First-principles data

r2SCAN meta-GGA run on Sc2AgS (Cmcm, #63) finished: interband contribution to ε2 at 0.5 eV = 81, interband contribution to ε2 at 0.75 eV = 38, interband contribution to ε2 at 1 eV = 24, interband contribution to ε2 at 1.25 eV = 19, interband contribution to ε2 at 1.5 eV = 16, interband contribution to ε2 at 2 eV = 8.0
r2SCAN meta-GGA run on Ca2CoGa4Ge2 (I4/mmm) finished: interband contribution to ε2 at 3 eV = 22, interband contribution to ε2 at 5 eV = 8.9